Simulation summary

With DD-PBE0 on HSE06 geometries, we obtain for the hafnium-vacancy pair (Hf_Al–Vac_N) in w-aluminium nitride (charge -1, spin 1/2, about C1 symmetry, nucleus: Al with 4 N at 1.87 to 1.90 Å, 3.32 Å from the atom with the most spin) a ²⁷Al CQ of 1.85 MHz and a net unpaired spin inside the atomic Voronoi polyhedron of 0.002 electrons.